First-principles data

HfO$_{2}$ in Pca2$_{1}$, pair made of an Al substitutional on Hf and a N substitutional on O (AlHf–NO), charge -1, spin 1/2, on the O site with 3 Hf at a mean 2.10 Å, about C1 symmetry, nucleus: O with 1 Al at 1.99 Å and 2 Hf at 2.01 to 2.12 Å, 2.63 Å from the atom with the most spin
functional: r²SCAN on HSE06 geometries
remark: the electron may be partly the host's own; in a test radical the isotropic part was over 25% off the all-electron value
a$_{iso}$(¹⁷O): -8.42 MHz
A$_{dip}$(¹⁷O) (A∥ = A$_{iso}$ + 2A_dip): -4.70 MHz